Computed values

Formula, Symmetry, System, Functional, Calculated band-gap energy [eV], lab value
CsCl-type CoFe, -, "(110) slab, 9.9 Å thick", GGA-PBE, 0.0, "bulk CoFe (phase not stated): band gap = 0 eV (metallic, no gap)"
monoclinic Bi2Sb2Se3STe2, #6, "isolated sheet, thickness of 2 layers", HSE06+D3(BJ), 1.1, -
C54 TiGe2, Fddd, "(010) surface, 6.4 Å film", vdW-DF2, 0.0, "bulk TiGe2 (Fddd): band gap = 0 eV (metallic, no gap)"
triclinic Ga10AlInP10As2, #1, -, HSE06@PBE, 1.2, -